First-principles data

DFT-PBEsol predicts that TaNbMo2 intermetallic (space group P2/m) has a smallest first-neighbour distance of tantalum of 2.745 Å and a distance from Ta to its farthest first-shell neighbor of 2.802 Å.